{"compound": "Pb3Sn3S2Se4", "space_group": "P-3m1", "system": "Bi substituting for Sn (site 1 of 2), 1 in 12", "method": "rev-vdW-DF2", "theoretical HOMO-LUMO energy gap ΔEHL [eV]": 0.000}